{"formula": "SiOCH model surface of methylated a-SiO2 (2.8 Si-CH3/nm², 1.4 OH/nm²)", "case": "reaction [C2H3O2]* + RuCpEt(CO)2 → [C2H3O2]Ru(C5H5)Et(CO)* + CO (RuCpEt(CO)2 = dicarbonyl(cyclopentadienyl)(ethyl)ruthenium) at a full inhibitor layer of acetic acid (bound by AcOH + OH* → C2H3O2* + H2O; 0.7 per nm²), simulation cell cross-section 1.45 nm²", "xc": "r2SCAN+rVV10", "remark": "an unconfirmed saddle; one patch of a glass that a learned potential made; the slab may have a lower form", "Bader charge of the reacting O atom at the transition state [e]": -1.21, "Bader charge of the reacting Ru atom at the transition state [e]": 0.84, "Bader charge of the reacting C atom at the transition state [e]": 1.08}